DFT results

monoclinic HfO2 [P21/c], Co on Hf's site, charge 0, spin 5/2, about C1 symmetry, nucleus: Hf with 7 O at 2.04 to 2.24 Å, 3.78 Å from the atom with the most spin by PBEsol on HSE06 geometries (remark: hardly checked against measurements for such a metal; a lower, rearranged state exists; the isotropic part lacks core polarization) => isotropic component of the ¹⁷⁷Hf hyperfine tensor 5.75 MHz, dipolar ¹⁷⁷Hf hyperfine coupling constant T (A∥ = a_iso + 2T) 0.65 MHz
W on Ga's site with added H near the interface of amorphous Al2O3 on amorphous InGaZnO4, 2.4 Å into the amorphous InGaZnO4 from interface 1 by HSE (remark: one site in one model; not checked against measurements) => passivation reaction energy referenced to H2 molecules, with the Fermi level at mid-gap of amorphous InGaZnO4 (negative = exothermic) -1.93 eV
wet chemical oxidation of the Si-Si bond of Si(SiH3)F2-SiH3 (Si cluster model) with aqueous HOCl, 3 further explicit waters, etchant at 1 mol/L, multistep oxidation by r2SCAN-D4/SMD//B3LYP-D4 (remark: this method missed its lab check) => Gibbs energy of activation at 25 °C taken as the largest increase from the reactants or any preceding minimum 24.2 kJ/mol, log10 of the pseudo-first-order Eyring rate constant per bond in s⁻¹ at 25 °C and 1 mol/L etchant 8.5
surface reaction HCl* → Cl* + H* on the Si-terminated MnP-type RhSi(011) surface (axes b < a < c) by optB88-vdW//rev-vdW-DF2 (remark: the same calculation in rev-vdW-DF2 missed its lab check) => barrier height from the adsorbed reactant to the transition state 0.12 eV, apparent activation energy relative to the gas-phase reactant -0.25 eV